Simulation summary

transition-state theory on r2SCAN+rVV10 gives Hf(NO3)4 adsorbed on a full inhibitor layer of bis(dimethylamino)dimethylsilane (bound by SiMe2(NMe2)2 + H* → SiC4H12N* + C2H7N; 2.1 per nm²), less one molecule per cell, on amorphous SiO$_2$ with 4.1 OH/nm² (1.45 nm² supercell, gas pressure 10 Pa) (remark: not checked against measurements; one patch of a glass that a learned potential made; the reference layer relaxed to a lower form; the slab has a lower form; with estimated vibrations) a log10 of the equilibrium fractional coverage by the intact molecule, ignoring reactions (250 °C) of -6.0.
transition-state theory on optB88-vdW//r2SCAN+rVV10 gives bis(ethylcyclopentadienyl)ruthenium adsorbed on a full inhibitor layer of methoxytrimethylsilane (bound by SiMe3(OMe) → SiC4H11O* + ½ H2; 2.5 per nm²), less one molecule per cell, on bare ruthenium(0001) (1.57 nm² supercell, gas pressure 10 Pa) (remark: not checked against measurements; with estimated vibrations) a log10 of the equilibrium fractional coverage by the intact molecule, ignoring reactions (250 °C) of -4.9.